Simulation summary

Q: What does HSE06//r²SCAN+rVV10 give for Si(110), each top Si atom capped by one H, after adsorption of 3.2 HF nm⁻² (1.25 nm² supercell) (remark: a rebuilt layer, which a real surface needn't reach; r2SCAN+rVV10 missed its lab check on level shifts)?
A: The VBM of the upper half of the slab vs. vacuum is -5.52 eV and the E_LUMO − E_vac for the upper half of the slab is -3.78 eV.